{"formula": "Ba3Pd2Zn4", "sg": "C2/m", "case": "(001) surface, 8.8 Å film", "xc": "MVS", "work function [eV]": 2.66}
{"formula": "Ag5 Au1 Ti4", "sg": "Amm2, no. 38", "xc": "DFT-PBEsol", "mean density of states in a window of roughly ±0.4 eV centred on EF [states/eV per atom]": 0.981, "DOS spin polarization near EF [%]": 7.19, "largest on-site spin moment [μB]": 0.468}
{"formula": "Ga3Al2PAs4", "sg": "Cm", "xc": "PET-MAD-S 1.6 (machine-learned potential)", "average volume per atom [Å^3/atom]": 22.3}
{"formula": "ScTaCr4", "sg": "F-43m", "case": "Zr substituting for Sc, 1 in 4", "xc": "DFT-r2SCAN", "substitution energy E_sub [eV]": -0.40}